Simulation summary

| Crystal | Space group | System | Theory | Remark | Result |
|---|---|---|---|---|---|
| Y3Al5O12 garnet | - | Ti_i | DD-RSH-CAM | a lower state may be missing; this method missed its lab check | highest stable charge state 4 e; minimum stable charge state -2 e |
| InAl7N8 | Cm | Cd_In, ordered phase of the alloy | HSE06 hybrid DFT | a lower state may be missing; a further charge may be stable; not checked against measurements | highest stable charge state 1 e; minimum stable charge state -1 e |
| zinc-blende indium monoarsenide | F-43m | Rh_In | r²SCAN+rVV10 with HSE06 band edges | a lower state may be missing; a further charge may be stable; this method missed its lab check | highest stable charge state 1 e; minimum stable charge state 0.00 e |
| cassiterite (tin(IV) oxide) | - | F_i | HSE06 hybrid DFT | a lower state may be missing; the guest may have taken a host atom's site; a further charge may be stable; this method missed its lab check | highest stable charge state 1 e |
| w-indium mononitride | - | Cu_In | HSE06 hybrid DFT | a further charge may be stable; this method missed its lab check | highest stable charge state 2 e; minimum stable charge state 0.00 e |
| 3R-moly disulfide | R3m | Sn_Mo | DD-RSH-CAM | - | highest stable charge state 0.00 e; minimum stable charge state -2 e |
| α-gallium sesquioxide | - | Mg_Ga | r²SCAN with HSE06 band edges | this method missed its lab check | highest stable charge state 1 e; minimum stable charge state -1 e |
| diamond-cubic Ge | Fd-3m | Ru on Ge's site | DD-RSH-CAM | a further charge may be stable; this method missed its lab check | highest stable charge state 0.00 e; minimum stable charge state -1 e |
| zinc-blende carborundum | - | Mg_Si | r²SCAN with HSE06 band edges | a further charge may be stable | highest stable charge state 0.00 e; minimum stable charge state -2 e |
| cubic boron monoarsenide | - | W_B | HSE06 hybrid DFT | - | highest stable charge state 1 e; minimum stable charge state -1 e |
| tungstenite (tungsten(IV) sulfide) | P6_3/mmc | substitutional vanadium on the W site | DD-RSH-CAM | this method missed its lab check | highest stable charge state 0.00 e; minimum stable charge state -1 e |
| tetragonal lead(II) titanate | P4mm | Ru_Pb | HSE06 hybrid DFT | a further charge may be stable | highest stable charge state 4 e; minimum stable charge state -2 e |
| BN | F-43m | interstitial Na | r²SCAN with HSE06 band edges | the carriers may be the host's own; a lower state may be missing; a further charge may be stable | highest stable charge state 1 e; minimum stable charge state 0.00 e |
| ZnInGaO4 | R3m | B on Zn's site | DD-RSH-CAM | a further charge may be stable; this method missed its lab check | highest stable charge state 1 e; minimum stable charge state 0.00 e |
| wurtzite ZnO | P63mc | Rh on Zn's site | r²SCAN with HSE06 band edges | a charge may not be stable | highest stable charge state 3 e |
| α-germanium(II) selenide | - | Zn_Ge | DD-RSH-CAM | a charge may not be stable | highest stable charge state 0.00 e; minimum stable charge state -2 e |